First-principles data

Compound & Space group & System & Theory & Remark & Result \\
\hline
(2×1)-reconstructed Si(100) surface with each dimer atom capped by one Cl & - & C atom (bonded to 2 H and 2 C; one of 2 alike) of intact adsorbed BuNH2, coverage 0.85 × 10¹⁴ cm⁻² & r²SCAN+rVV10 & - & distance from C to its nearest bonded H neighbour 1.09 Å; maximum C–H bond length 1.10 Å; min. C-C bond distance 1.52 Å; maximum bond distance r$_{max}$(C–C) 1.53 Å; height relative to the topmost heavy atom of the surface before adsorption 3.4 Å \\
m-HfO$_{2}$ & - & S at the O position (SO), charge +3, spin 1/2, on the O site with 3 Hf at a mean 2.08 Å, about C1 symmetry, nucleus: Hf with 7 O at 2.09 to 2.25 Å and 1 S at 2.61 Å, 2.61 Å from the atom with the most spin & DD-PBE0 on HSE06 geometries & this charge is never the stable one; the isotropic part lacks core polarization & ¹⁷⁷Hf Fermi contact hyperfine interaction -9.67 MHz; ¹⁷⁷Hf anisotropic hyperfine parameter b (A∥ = a + 2b) 0.59 MHz \\
InGaZnO$_{4}$ in a low-density amorphous state at 5.24 g/cm³ & - & Ga atom (bonded to 4 O; 3.57 Å from the defect) at an O vacancy holding two H (charge 0; as two H on metals; the missing O was bonded to 1 In, 1 Ga and 1 Zn; nearest metals Ga at 1.7 Å, Zn at 1.8 Å, In at 2.7 Å, Zn at 2.8 Å and In at 3.5 Å) & LAK on r²SCAN geometries & such values missed their lab check; a learned potential made the glass & ⁷¹Ga QCC (C_Q) 10.5 MHz \\
Ni$_{3}$Al & Pm$\bar{3}$m, #221 & diffusion of interstitial C & PBEsol on rescaled r²SCAN geometries & not checked against measurements; run without spin, though r2SCAN would give the crystal moments & migration barrier for 3D diffusion without ZPE correction 2.99 eV; 3D diffusion barrier with r2SCAN zero-point correction 2.94 eV \\
zinc-blende GeSi & F-43m & Ca on Ge's site, ordered model, charge -2, Ca relaxed off the site & r²SCAN + T-matrix & not checked against measurements; the real, disordered material conducts heat much less well; rough, as an atom is too loosely held to be harmonic & resonance frequency for phonon scattering 1.7 THz \\
dissociation of adsorbed BH$_{2}$Cl into adsorbed BHCl and H on Rh(211) & - & - & RPBE//rev-vdW-DF2 & - & transition-state energy relative to the adsorbed reactant 0.05 eV; saddle-point energy with respect to the gaseous reactant -1.55 eV \\
N_i (intralayer) in free-standing monolayer 2H-WS$_{2}$ & - & - & HSE06 & the same atoms are lower as another defect; such sites, shapes and spins missed their lab check & μ$_{spin}$, net, at charge +1 0.0 Bohr magnetons; nearest-neighbor N–W distance in charge state +1 1.98 Å; Bader charge on N (q = +1) -0.99 e; μ$_{spin}$, net, at charge 0 1 Bohr magnetons; nearest-neighbor N–W distance in charge state 0 1.96 Å; Bader charge on N (q = 0) -1.11 e \\
the reaction CpH* → (Cp)* + H* on Al-terminated θ-CuAl2(001) & - & - & rev-vdW-DF2 & - & stretched C-H bond length in the TS geometry (bond breaking) 1.63 Å; magnitude of the TS imaginary frequency with the slab atoms held fixed 704 cm^-1; net atomic Bader charges summed over the adsorbate in the transition state -1.50 e; zero-point energy correction to the forward activation energy -0.19 eV \\
gaseous As(NMe2)2 & - & name: bis(dimethylamido)arsenic & binary-encounter-Bethe (BEB) theory on Hartree-Fock orbitals with an ωB97M-V threshold & not checked against measurements & Maxwellian electron-impact ionization rate coefficient at T$_{e}$ = 2 eV 1.1e-15 m³/s; Maxwellian electron-impact ionization rate coefficient at T$_{e}$ = 3 eV 6e-15 m³/s; Maxwellian electron-impact ionization rate coefficient at T$_{e}$ = 5 eV 3e-14 m³/s; Maxwellian electron-impact ionization rate coefficient at T$_{e}$ = 10 eV 1.4e-13 m³/s \\
bcc Mo(110) / one sheet of graphene / hcp Ru(0001) junction & - & bottom first, surface-cell ratio 17:24:18, strained no more than 2.6%, each crystal rotated 5° then 29° from the previous one measured between close-packed rows, zigzag rows of the sheet & rev-vdW-DF2 & the same calculation in r2SCAN missed its lab check; an idealized interface; a layer is distorted or partly rebuilt & work of adhesion (between the lower Mo and the graphene) 1.34 J/m²; work of adhesion (between the graphene and the upper Ru) 1.10 J/m² \\
acetic acid adsorbed on a free monolayer of WSe2 & - & coverage 0.66 per nm², intact & ωB97M-V//r²SCAN+rVV10 & not checked against measurements & adsorption energy E$_{ads}$ (negative = exothermic) -0.35 eV \\
α-quartz SiO$_{2}$ & P3$_{2}$21, #154 & Se at the O position (SeO), total magnetization (μB): 1 for q = -1, 0 for q = -2, metastable minimum for q = -2 & HSE06 & one charge is never the lowest (negative U); it has rearranged away from the named sites & transition level ε(1-/2-) measured from the VBM 7.43 eV; transition level ε(1-/2-) measured down from the CBM 0.39 eV \\